Computed values

Calculations on In₄PSb₃ in No. 121 with GGA-PBEsol yield an E_form of -0.09 eV/atom. Calculations on Cu₄RhTa in No. 216 with optB88-vdW yield an E_form of -0.13 eV/atom.